Computed values

formula  space group  case  method  result
IrCoGa2  P4/mmm  -  WC  formation energy -0.35 eV/atom
monoclinic NiRh7Pd2  C2  +0.8% biaxial strain in the (001) plane  PET-OMat-S (machine-learned potential)  E(ε) − E(0) 2.382 meV per atom; ⟨σ_∥⟩ (tension positive) 3.337 GPa